First-principles data

Ti3Nb (Amm2)
functional: SevenNet-l3i5 (machine-learned potential)
remark: doubtful: it relaxed to a cell whose proportions differ from the given one's by over 8%
volume: 17.4 Å³/atom